Simulation summary

Si<sub>5</sub>C<sub>3</sub>Ge<sub>2</sub> (R3m, rhombohedral)
functional: TPSS
near-Fermi-level density of states (DOS, window half-width ≈ 0.2 eV): 0.208 states/eV per atom